Relaxed structures from a DFT study of these cases:
- dicobalt hexacarbonyl tert-butylacetylene adsorbed on a full inhibitor layer of aniline (bound by aniline → C6H6N* + ½ H2; 1.9 per nm²) on bare Ru(0001)
- the reaction CCTBA → Co2(CO)5(C6H10)* + CO* (CCTBA = dicobalt hexacarbonyl tert-butylacetylene) at a full inhibitor layer of aniline (bound by aniline → C6H6N* + ½ H2; 1.9 per nm²) on bare Ru(0001)
- the reaction CCTBA → C12H9Co2O6* + H* (by C-H scission; CCTBA = dicobalt hexacarbonyl tert-butylacetylene) at a full inhibitor layer of aniline (bound by aniline → C6H6N* + ½ H2; 1.9 per nm²) on bare Ru(0001)
- the reaction [C6H6N]* + CCTBA → [C6H6N]Co2(CO)5(C6H10)* + CO (CCTBA = dicobalt hexacarbonyl tert-butylacetylene) at a full inhibitor layer of aniline (bound by aniline → C6H6N* + ½ H2; 1.9 per nm²) on bare Ru(0001)
- dicobalt hexacarbonyl tert-butylacetylene adsorbed on a full inhibitor layer of aniline (bound by aniline → C6H6N* + ½ H2; 1.9 per nm²), less one molecule per cell, on bare Ru(0001)
- the reaction CCTBA → C12H9Co2O6* + H* (by C-H scission; CCTBA = dicobalt hexacarbonyl tert-butylacetylene) at a full inhibitor layer of aniline (bound by aniline → C6H6N* + ½ H2; 1.9 per nm²), less one molecule per cell, on bare Ru(0001)

They can include metastable forms and reference structures, such as a clean host or a free molecule. Learned potentials proposed many of the starting structures, and made any amorphous part.

A slab (C24Co2H22N2O6Ru100), relaxed in r2SCAN+rVV10 with the first 50 atoms held:
156
Lattice="13.485 0 0 -6.7425 11.6784 0 0 0 27.5" pbc="T T F"
Ru 0 1.557 6
Ru 2.697 1.557 6
Ru 5.394 1.557 6
Ru 8.091 1.557 6
Ru 10.788 1.557 6
Ru -1.349 3.893 6
Ru 1.348 3.893 6
Ru 4.045 3.893 6
Ru 6.742 3.893 6
Ru 9.439 3.893 6
Ru -2.697 6.229 6
Ru 0 6.229 6
Ru 2.697 6.229 6
Ru 5.394 6.229 6
Ru 8.091 6.229 6
Ru -4.046 8.564 6
Ru -1.349 8.564 6
Ru 1.348 8.564 6
Ru 4.045 8.564 6
Ru 6.742 8.564 6
Ru -5.394 10.9 6
Ru -2.697 10.9 6
Ru 0 10.9 6
Ru 2.697 10.9 6
Ru 5.394 10.9 6
Ru 1.348 0.779 8.126
Ru 4.045 0.779 8.126
Ru 6.742 0.779 8.126
Ru 9.439 0.779 8.126
Ru 12.136 0.779 8.126
Ru 0 3.114 8.126
Ru 2.697 3.114 8.126
Ru 5.394 3.114 8.126
Ru 8.091 3.114 8.126
Ru 10.788 3.114 8.126
Ru -1.349 5.45 8.126
Ru 1.348 5.45 8.126
Ru 4.045 5.45 8.126
Ru 6.742 5.45 8.126
Ru 9.439 5.45 8.126
Ru -2.697 7.786 8.126
Ru 0 7.786 8.126
Ru 2.697 7.786 8.126
Ru 5.394 7.786 8.126
Ru 8.091 7.786 8.126
Ru -4.046 10.121 8.126
Ru -1.349 10.121 8.126
Ru 1.348 10.121 8.126
Ru 4.045 10.121 8.126
Ru 6.742 10.121 8.126
Ru 2.692 1.541 10.244
Ru 8.09 1.547 10.243
Ru -1.351 3.888 10.197
Ru 1.344 3.889 10.232
Ru 4.058 3.888 10.242
Ru 6.731 3.885 10.233
Ru 9.45 3.896 10.241
Ru 2.705 6.229 10.248
Ru 5.391 6.23 10.217
Ru -1.347 8.552 10.233
Ru 1.348 8.562 10.248
Ru 4.042 8.553 10.228
Ru 6.749 8.557 10.246
Ru -2.694 10.898 10.227
Ru 2.692 10.911 10.243
Ru 5.395 10.904 10.242
Ru 5.392 1.545 10.256
Ru -0.008 1.566 10.292
Ru 10.791 1.569 10.266
Ru -2.695 6.23 10.266
Ru 0.005 6.221 10.254
Ru 8.082 6.232 10.254
Ru -4.043 8.564 10.264
Ru -5.378 10.914 10.259
Ru 0.002 10.898 10.253
Ru 4.067 0.778 12.314
Ru 6.759 0.764 12.325
Ru 2.719 3.123 12.292
Ru 5.393 3.109 12.276
Ru 8.078 3.121 12.285
Ru 4.044 5.443 12.319
Ru 6.75 5.425 12.289
Ru -1.344 5.462 12.331
Ru 1.35 5.489 12.275
Ru 9.452 5.481 12.274
Ru 0.045 7.745 12.274
Ru -2.669 7.756 12.295
Ru 2.657 7.789 12.285
Ru 5.383 7.805 12.296
Ru 8.109 7.77 12.347
Ru -4.009 10.113 12.323
Ru -1.304 10.051 12.344
Ru 1.358 10.077 12.27
Ru 4.019 10.082 12.278
Ru 6.772 10.094 12.289
Ru 1.301 0.816 12.449
Ru 9.466 0.783 12.425
Ru 12.134 0.756 12.469
Ru 0.031 3.141 12.458
Ru 10.751 3.136 12.456
C -1.359 3.858 13.816
C 3.892 11.575 13.911
C 6.717 11.656 13.925
C 1.382 2.629 13.997
C 9.35 2.588 13.998
H -1.265 5.027 14.073
N 6.699 0.689 14.43
C 5.356 4.875 14.44
C 6.645 5.509 14.448
C 6.74 6.951 14.42
C 4.261 7.068 14.414
C 5.524 7.739 14.437
C -2.368 9.423 14.419
O 3.908 10.445 14.429
O 6.769 10.532 14.445
C -1.163 11.6 14.432
C 4.301 0.604 14.458
O 2.426 3.102 14.472
O 8.332 3.095 14.468
C 4.151 5.639 14.483
N 7.947 7.586 14.458
C -3.643 10.09 14.482
C -1.139 10.151 14.495
C -3.64 11.511 14.516
Co -0.084 1.742 14.585
Co 10.78 1.664 14.561
H 7.519 0.164 14.735
H 5.313 3.82 14.72
H 8.671 6.917 14.727
H 3.38 7.66 14.669
H -2.339 8.358 14.668
H 7.487 4.955 14.841
H 5.583 8.752 14.812
H 2.216 0.327 14.871
H 4.293 1.602 14.878
H 3.245 5.187 14.864
H -4.504 9.543 14.853
H -0.238 9.666 14.856
C -1.45 3.132 15.056
H -2.469 5.735 15.44
H 0.109 5.281 15.589
C 10.198 1.129 16.111
H 9.897 4.512 16.07
C 0.46 1.334 16.178
C -2.631 5.011 16.244
C -1.493 3.973 16.348
C -0.147 4.713 16.489
H 0.666 4.011 16.683
O 9.701 0.661 17.033
O 0.927 1.014 17.177
H -2.7 5.566 17.183
H -0.201 5.415 17.324
C -1.748 3.177 17.627
H -1.161 2.263 17.685
H 10.685 2.916 17.727
H -1.487 3.792 18.491

A slab (C24Co2H22N2O6Ru100), relaxed in r2SCAN+rVV10 with the first 50 atoms held:
156
Lattice="13.485 0 0 -6.7425 11.6784 0 0 0 27.5" pbc="T T F"
Ru 0 1.557 6
Ru 2.697 1.557 6
Ru 5.394 1.557 6
Ru 8.091 1.557 6
Ru 10.788 1.557 6
Ru -1.349 3.893 6
Ru 1.348 3.893 6
Ru 4.045 3.893 6
Ru 6.742 3.893 6
Ru 9.439 3.893 6
Ru -2.697 6.229 6
Ru 0 6.229 6
Ru 2.697 6.229 6
Ru 5.394 6.229 6
Ru 8.091 6.229 6
Ru -4.046 8.564 6
Ru -1.349 8.564 6
Ru 1.348 8.564 6
Ru 4.045 8.564 6
Ru 6.742 8.564 6
Ru -5.394 10.9 6
Ru -2.697 10.9 6
Ru 0 10.9 6
Ru 2.697 10.9 6
Ru 5.394 10.9 6
Ru 1.348 0.779 8.126
Ru 4.045 0.779 8.126
Ru 6.742 0.779 8.126
Ru 9.439 0.779 8.126
Ru 12.136 0.779 8.126
Ru 0 3.114 8.126
Ru 2.697 3.114 8.126
Ru 5.394 3.114 8.126
Ru 8.091 3.114 8.126
Ru 10.788 3.114 8.126
Ru -1.349 5.45 8.126
Ru 1.348 5.45 8.126
Ru 4.045 5.45 8.126
Ru 6.742 5.45 8.126
Ru 9.439 5.45 8.126
Ru -2.697 7.786 8.126
Ru 0 7.786 8.126
Ru 2.697 7.786 8.126
Ru 5.394 7.786 8.126
Ru 8.091 7.786 8.126
Ru -4.046 10.121 8.126
Ru -1.349 10.121 8.126
Ru 1.348 10.121 8.126
Ru 4.045 10.121 8.126
Ru 6.742 10.121 8.126
Ru 2.69 1.558 10.249
Ru 10.786 1.58 10.229
Ru -1.365 3.888 10.216
Ru 1.346 3.901 10.243
Ru 6.735 3.886 10.246
Ru 9.448 3.89 10.245
Ru 0.013 6.227 10.236
Ru 5.386 6.23 10.22
Ru -1.347 8.55 10.25
Ru 4.039 8.567 10.247
Ru -2.69 10.895 10.22
Ru 2.704 10.909 10.248
Ru 5.393 10.9 10.245
Ru 5.403 1.549 10.258
Ru 8.099 1.543 10.269
Ru -0.003 1.56 10.251
Ru 4.054 3.888 10.265
Ru -2.681 6.228 10.261
Ru 2.701 6.231 10.256
Ru 8.077 6.237 10.257
Ru -4.039 8.551 10.26
Ru 1.347 8.567 10.256
Ru 6.747 8.562 10.257
Ru -5.386 10.904 10.251
Ru 0.001 10.902 10.26
Ru 1.37 0.776 12.273
Ru 4.036 0.809 12.309
Ru 6.755 0.767 12.349
Ru 2.708 3.128 12.295
Ru 5.399 3.106 12.286
Ru 8.067 3.114 12.297
Ru 4.036 5.444 12.332
Ru 6.747 5.425 12.304
Ru 1.337 5.481 12.289
Ru 9.443 5.479 12.277
Ru -2.657 7.771 12.299
Ru 0.039 7.761 12.283
Ru 2.657 7.816 12.305
Ru 5.377 7.816 12.31
Ru 8.095 7.786 12.341
Ru -4.038 10.115 12.315
Ru -1.318 10.083 12.325
Ru 1.392 10.095 12.282
Ru 4.018 10.125 12.286
Ru 6.751 10.104 12.285
Ru 12.197 0.734 12.413
Ru 9.495 0.777 12.391
Ru 0.055 3.082 12.396
Ru -1.302 5.436 12.392
Ru 10.837 3.104 12.491
C 9.425 2.316 13.908
C -2.593 4.781 13.872
C 12.567 0.015 14.124
C 0.831 3.253 14.132
C 2.918 0.013 14.419
C 4.159 0.729 14.447
N 6.566 0.716 14.449
O 8.465 2.899 14.431
C 5.463 4.845 14.442
O 9.921 5.387 14.381
C 4.259 6.986 14.429
C 6.748 6.98 14.424
C 5.497 7.713 14.447
C -2.631 9.546 14.446
C -1.332 11.673 14.431
C 6.721 5.53 14.459
C 4.219 5.554 14.493
N 7.917 7.677 14.453
C -1.364 10.222 14.482
C -3.869 10.261 14.478
Co 10.984 1.461 14.565
Co -1.119 3.791 14.59
H 2.018 0.559 14.701
H 5.473 3.786 14.711
H 8.672 7.053 14.734
H 3.353 7.529 14.705
H -2.647 8.488 14.72
H 7.35 0.151 14.776
O 1.82 3.171 14.809
H 7.601 5.007 14.811
H -4.759 9.757 14.837
H 4.178 1.731 14.858
H 3.343 5.062 14.898
H 5.524 8.714 14.865
H -0.498 9.706 14.884
O 6.364 10.981 14.911
C 10.221 0.179 15.436
C -0.523 5.083 15.571
C -1.068 2.161 15.706
C 11.313 2.818 16.032
O 2.966 10.979 15.977
H -0.224 1.663 16.163
O -0.132 5.967 16.192
H 8.99 4.365 16.46
H -3.09 5.355 16.868
H 8.918 1.915 17.072
C 9.79 4.505 17.185
C 10.63 3.237 17.317
C 9.718 2.099 17.792
H 10.277 1.175 17.945
H -1.072 4.258 18.067
H 9.347 4.74 18.155
C -1.756 3.464 18.368
H -1.178 2.553 18.532
H 9.264 2.383 18.744
H 11.271 3.757 19.316

A slab (C24Co2H22N2O6Ru100), relaxed in r2SCAN+rVV10 with the first 50 atoms held:
156
Lattice="13.485 0 0 -6.7425 11.6784 0 0 0 27.5" pbc="T T F"
Ru 0 1.557 6
Ru 2.697 1.557 6
Ru 5.394 1.557 6
Ru 8.091 1.557 6
Ru 10.788 1.557 6
Ru -1.349 3.893 6
Ru 1.348 3.893 6
Ru 4.045 3.893 6
Ru 6.742 3.893 6
Ru 9.439 3.893 6
Ru -2.697 6.229 6
Ru 0 6.229 6
Ru 2.697 6.229 6
Ru 5.394 6.229 6
Ru 8.091 6.229 6
Ru -4.046 8.564 6
Ru -1.349 8.564 6
Ru 1.348 8.564 6
Ru 4.045 8.564 6
Ru 6.742 8.564 6
Ru -5.394 10.9 6
Ru -2.697 10.9 6
Ru 0 10.9 6
Ru 2.697 10.9 6
Ru 5.394 10.9 6
Ru 1.348 0.779 8.126
Ru 4.045 0.779 8.126
Ru 6.742 0.779 8.126
Ru 9.439 0.779 8.126
Ru 12.136 0.779 8.126
Ru 0 3.114 8.126
Ru 2.697 3.114 8.126
Ru 5.394 3.114 8.126
Ru 8.091 3.114 8.126
Ru 10.788 3.114 8.126
Ru -1.349 5.45 8.126
Ru 1.348 5.45 8.126
Ru 4.045 5.45 8.126
Ru 6.742 5.45 8.126
Ru 9.439 5.45 8.126
Ru -2.697 7.786 8.126
Ru 0 7.786 8.126
Ru 2.697 7.786 8.126
Ru 5.394 7.786 8.126
Ru 8.091 7.786 8.126
Ru -4.046 10.121 8.126
Ru -1.349 10.121 8.126
Ru 1.348 10.121 8.126
Ru 4.045 10.121 8.126
Ru 6.742 10.121 8.126
Ru 2.7 1.543 10.244
Ru 5.386 1.56 10.246
Ru 8.096 1.551 10.225
Ru -1.35 3.889 10.202
Ru 1.346 3.89 10.235
Ru 4.057 3.886 10.241
Ru 6.728 3.886 10.233
Ru 9.451 3.896 10.239
Ru 5.392 6.231 10.217
Ru -1.344 8.541 10.215
Ru 4.037 8.553 10.232
Ru 6.746 8.556 10.246
Ru -2.706 10.911 10.236
Ru 0.01 10.896 10.226
Ru 2.689 10.902 10.248
Ru 5.394 10.908 10.246
Ru -0.002 1.568 10.29
Ru 10.803 1.574 10.273
Ru -2.695 6.226 10.262
Ru 0.005 6.221 10.262
Ru 2.701 6.235 10.253
Ru 8.08 6.231 10.253
Ru -4.047 8.563 10.259
Ru 1.355 8.57 10.26
Ru -5.373 10.911 10.265
Ru 6.788 0.739 12.267
Ru 2.732 3.113 12.298
Ru 5.397 3.101 12.281
Ru 8.072 3.107 12.283
Ru 4.043 5.447 12.31
Ru 6.75 5.418 12.292
Ru -1.343 5.472 12.335
Ru 1.352 5.492 12.279
Ru 9.451 5.472 12.272
Ru -2.687 7.744 12.292
Ru 0.029 7.741 12.283
Ru 2.657 7.793 12.296
Ru 5.377 7.803 12.302
Ru 8.104 7.768 12.346
Ru -4.006 10.11 12.331
Ru -1.331 10.064 12.28
Ru 4.021 10.082 12.284
Ru 6.765 10.094 12.289
Ru 1.318 0.808 12.438
Ru 4.091 0.758 12.392
Ru 9.492 0.803 12.413
Ru 1.311 10.161 12.36
Ru 12.151 0.763 12.472
Ru 0.039 3.142 12.462
Ru 10.748 3.145 12.467
C -1.353 3.858 13.821
C 3.96 11.585 13.908
C -6.717 11.651 13.925
C 9.314 2.507 13.984
C 1.402 2.64 13.998
N 0.459 11.324 14.038
H -1.272 5.025 14.082
C -0.899 10.994 14.28
C 5.364 4.883 14.431
C 6.659 5.505 14.449
C 6.762 6.949 14.423
C 4.281 7.084 14.417
C 5.549 7.742 14.442
C -2.693 9.307 14.414
C -1.294 9.629 14.407
O 3.946 10.456 14.424
O 6.759 10.524 14.441
C 4.844 0.368 14.486
O 8.262 2.945 14.473
O 2.45 3.101 14.476
C 4.162 5.654 14.474
N 7.97 7.583 14.46
C -3.693 10.314 14.511
C 3.479 0.016 14.584
Co -0.047 1.73 14.585
Co 10.793 1.665 14.564
H 5.302 3.829 14.708
H 8.689 6.901 14.714
H 3.406 7.682 14.682
H -2.977 8.278 14.652
H -0.557 8.874 14.67
H 7.68 0.152 14.782
H 7.498 4.94 14.838
H 5.615 8.755 14.814
H 5.19 1.314 14.89
H 3.257 5.205 14.861
H -4.668 10.032 14.889
H 2.794 0.742 14.997
C -1.417 3.122 15.056
H -2.443 5.724 15.481
H 0.133 5.274 15.578
C 10.223 1.137 16.118
H 9.934 4.475 16.078
C 0.524 1.305 16.163
C -2.601 4.982 16.269
C -1.451 3.955 16.354
C -0.11 4.705 16.481
H 0.71 4.009 16.668
O 9.714 0.676 17.039
O 1.02 0.969 17.144
H -2.681 5.515 17.219
H -0.161 5.407 17.318
C -1.679 3.147 17.631
H -1.1 2.227 17.663
H 10.755 2.894 17.757
H -1.39 3.75 18.495

A slab (C24Co2H22N2O6Ru100), relaxed in r2SCAN+rVV10 with the first 50 atoms held:
156
Lattice="13.485 0 0 -6.7425 11.6784 0 0 0 27.5" pbc="T T F"
Ru 0 1.557 6
Ru 2.697 1.557 6
Ru 5.394 1.557 6
Ru 8.091 1.557 6
Ru 10.788 1.557 6
Ru -1.349 3.893 6
Ru 1.348 3.893 6
Ru 4.045 3.893 6
Ru 6.742 3.893 6
Ru 9.439 3.893 6
Ru -2.697 6.229 6
Ru 0 6.229 6
Ru 2.697 6.229 6
Ru 5.394 6.229 6
Ru 8.091 6.229 6
Ru -4.046 8.564 6
Ru -1.349 8.564 6
Ru 1.348 8.564 6
Ru 4.045 8.564 6
Ru 6.742 8.564 6
Ru -5.394 10.9 6
Ru -2.697 10.9 6
Ru 0 10.9 6
Ru 2.697 10.9 6
Ru 5.394 10.9 6
Ru 1.348 0.779 8.126
Ru 4.045 0.779 8.126
Ru 6.742 0.779 8.126
Ru 9.439 0.779 8.126
Ru 12.136 0.779 8.126
Ru 0 3.114 8.126
Ru 2.697 3.114 8.126
Ru 5.394 3.114 8.126
Ru 8.091 3.114 8.126
Ru 10.788 3.114 8.126
Ru -1.349 5.45 8.126
Ru 1.348 5.45 8.126
Ru 4.045 5.45 8.126
Ru 6.742 5.45 8.126
Ru 9.439 5.45 8.126
Ru -2.697 7.786 8.126
Ru 0 7.786 8.126
Ru 2.697 7.786 8.126
Ru 5.394 7.786 8.126
Ru 8.091 7.786 8.126
Ru -4.046 10.121 8.126
Ru -1.349 10.121 8.126
Ru 1.348 10.121 8.126
Ru 4.045 10.121 8.126
Ru 6.742 10.121 8.126
Ru 2.694 1.541 10.241
Ru 8.089 1.545 10.239
Ru -1.351 3.897 10.2
Ru 1.349 3.893 10.229
Ru 4.061 3.888 10.24
Ru 6.729 3.885 10.234
Ru 9.444 3.9 10.239
Ru 2.705 6.233 10.245
Ru 5.393 6.231 10.216
Ru -1.349 8.55 10.24
Ru 1.354 8.564 10.241
Ru 4.043 8.553 10.234
Ru -2.695 10.897 10.228
Ru 2.691 10.91 10.244
Ru 5.396 10.903 10.242
Ru 5.393 1.546 10.256
Ru -0.005 1.56 10.285
Ru 10.79 1.562 10.262
Ru -2.69 6.224 10.27
Ru 0 6.213 10.259
Ru 8.081 6.235 10.253
Ru -4.044 8.566 10.268
Ru 6.748 8.558 10.251
Ru -5.376 10.914 10.263
Ru 0.003 10.896 10.255
Ru 4.066 0.784 12.316
Ru 6.762 0.762 12.324
Ru 2.722 3.125 12.287
Ru 5.393 3.109 12.277
Ru 8.073 3.12 12.282
Ru 4.042 5.444 12.315
Ru 6.752 5.427 12.294
Ru 1.364 5.478 12.275
Ru 9.439 5.472 12.275
Ru -2.677 7.739 12.311
Ru 0.052 7.739 12.298
Ru 2.66 7.786 12.286
Ru 5.381 7.805 12.304
Ru 8.111 7.773 12.348
Ru -4.01 10.115 12.329
Ru -1.307 10.065 12.333
Ru 1.352 10.072 12.272
Ru 4.016 10.086 12.283
Ru 6.77 10.098 12.293
Ru 1.302 0.815 12.446
Ru 9.464 0.782 12.428
Ru 0.034 3.129 12.411
Ru 10.74 3.113 12.403
Ru -1.346 5.448 12.426
Ru 12.136 0.759 12.463
H -1.264 6.95 13.421
C -1.374 3.857 13.696
C 13.446 0.006 13.933
C 3.899 11.598 13.921
C 9.342 2.582 14.003
C 1.368 2.661 13.997
N 6.707 0.684 14.43
C 5.37 4.892 14.428
C 6.66 5.525 14.448
C 6.756 6.968 14.422
C 4.277 7.089 14.412
C 5.541 7.757 14.442
O 3.907 10.47 14.439
C -1.173 11.621 14.43
C 4.309 0.656 14.458
Co 10.797 1.702 14.548
O 2.415 3.134 14.461
O 8.326 3.099 14.461
C 4.164 5.658 14.473
N 7.964 7.603 14.46
C -2.438 9.481 14.454
C -3.691 10.175 14.497
C -1.189 10.173 14.494
O 6.758 10.562 14.454
C -3.653 11.599 14.509
Co -0.101 1.787 14.567
H 7.515 0.136 14.728
H 5.326 3.839 14.712
H 8.689 6.935 14.732
H 3.398 7.681 14.677
H -2.442 8.424 14.719
H 5.602 8.77 14.818
H 2.217 0.441 14.864
H 4.327 1.659 14.869
H 7.498 4.972 14.853
H 3.264 5.21 14.876
H -4.564 9.653 14.873
H -0.301 9.663 14.857
C -1.447 3.243 14.971
H -2.494 5.772 15.147
H 0.049 5.428 15.332
H 9.888 4.639 15.955
C -2.64 5.16 16.04
C 10.312 1.187 16.138
C 0.398 1.381 16.176
C -1.49 4.148 16.213
C -0.153 4.911 16.275
H 0.676 4.23 16.478
H -2.685 5.815 16.915
O 9.902 0.73 17.106
H -0.191 5.654 17.076
O 0.829 1.052 17.188
C -1.718 3.434 17.541
H 10.737 3.095 17.64
H -1.058 2.581 17.687
H -1.531 4.136 18.357
